{"formula": "W(110) (clean surface)", "case": "reaction MoF6 → MoF5* + F* at a full inhibitor layer of butanal (bound by butanal → C4H7O* + ½ H2; 4.0 per nm²), less one molecule per cell,, 1.48 nm² supercell, gas pressure 10 Pa", "xc": "transition-state theory on r2SCAN+rVV10", "remark": "not checked against measurements; with estimated vibrations", "Arrhenius activation energy at 400 °C, relative to the adsorbed state [eV]": 0.07, "log10 A (s⁻¹), reaction from the adsorbed state, 400 °C": 13.2, "log10[k(400 °C)/s⁻¹] for the adsorbed precursor state reacting": 12.7, "log10 of the back-reaction rate constant in s⁻¹ at 400 °C": 12.0, "lg(r_f / s⁻¹) per site, reverse reaction excluded, T = 400 °C": 4.1}
{"formula": "Ru(0001) (clean surface)", "case": "reaction Ru(tmm)(CO)3 → Ru(tmm)(CO)2* + CO* (Ru(tmm)(CO)3 = tricarbonyl(trimethylenemethane)ruthenium) at a full inhibitor layer of diethyl disulfide (bound by Et2S2 → 2 C2H5S*; 2.5 per nm²), less one molecule per cell,, 1.57 nm² supercell, gas pressure 10 Pa", "xc": "transition-state theory on optB88-vdW//r2SCAN+rVV10", "remark": "not checked against measurements; from a constrained structure, not a true saddle; the inhibitors move aside, over an unknown barrier; with estimated vibrations", "log10 of the back-reaction rate constant in s⁻¹ at 250 °C": 8.6, "log10 of the reaction probability per impingement at T = 250 °C": 0.0}
{"formula": "amorphous SiO2 with 4.1 OH per nm²", "case": "reaction C6H6O3P* + H* → C6H6 + HO3P* at a full inhibitor layer of phenylphosphonic acid (bound by PhPO3H2 + OH* → PC6H6O3* + H2O; 3.4 per nm²), 1.45 nm² cell", "xc": "transition-state theory on HSE06-D3(BJ)//r2SCAN+rVV10", "remark": "r2SCAN+rVV10 missed its lab check on layers' densities and losses; one patch of a glass that a learned potential made; other bonds change too; the loss may only thin the layer; the slab has a lower form; with estimated vibrations", "log10(net TOF / s⁻¹) at 150 °C, without competing reactions": -27.6, "log10(net TOF / s⁻¹) at 250 °C, without competing reactions": -19.8, "log10(net TOF / s⁻¹) at 350 °C, without competing reactions": -14.6, "log10(net TOF / s⁻¹) at 450 °C, without competing reactions": -10.8}
{"formula": "a-TiO2 (4.1 OH/nm²) bearing O-MoO2(acac)* formed by O-H* + MoO2(acac)2 → O-MoO2(acac)* + Hacac", "case": "reaction MoO2(acac)* + H2 → MoHO(OH)(acac)*, 1.46 nm² supercell, gas pressure 10 Pa", "xc": "transition-state theory on rev-vdW-DF2//r2SCAN+rVV10", "remark": "not checked against measurements; one patch of a glass that a learned potential made; the precursor's own reaction is doubtful; with estimated vibrations", "log10[k(250 °C)/s⁻¹] for the adsorbed precursor state reacting": -5.7}